Ta5Ru6Cu (Immm) was studied in r2SCAN meta-GGA, where its ΔH_f equals -0.38 eV per atom. Sn5SiGe4 (Cm) was studied in AM05 (remark: doubtful: it includes the strain energy of another functional's geometry), where its ΔH_f equals 0.07 eV per atom. Within PET-OMat-S (machine-learned potential), Hg3STe2 (Imm2) is found to have a ΔH_f of -0.14 eV per atom. Within PET-OMAD-S (machine-learned potential), ordered Ti2ZnAl0.5Ga2.5 (Cm) is found to have a ΔH_f of -0.46 eV per atom. Within HSE06 hybrid DFT, YGaN2 (P3m1) is found to have a ΔH_f of -0.93 eV per atom. Sb4As2SeS2 (C2/m) was studied in DFT (PBEsol), where its ΔH_f equals -0.09 eV per atom. Sr4Cu4Bi3Sb (Imm2) was studied in PET-OMat-S (machine-learned potential), where its ΔH_f equals -0.54 eV per atom. Sc3ZrPd2 (P4/mmm) was studied in PET-OMat-S (machine-learned potential), where its ΔH_f equals -0.59 eV per atom. ordered In0.5Al0.5SbAs2 (I-4) was studied in PBEsol+D3(BJ) (remark: doubtful: it includes the strain energy of another functional's geometry), where its ΔH_f equals 0.23 eV per atom. BeZnTe2 (Pmc21) was studied in DFT (PBEsol), where its ΔH_f equals -0.36 eV per atom. Within DFT (PBEsol), Zr4Ta2Si4C (C2/m) is found to have a ΔH_f of -0.47 eV per atom. Within DFT-LDA, Ni3Au2CuSn6 (P-3m1) (remark: doubtful: it includes the strain energy of another functional's geometry) is found to have a ΔH_f of -0.16 eV per atom.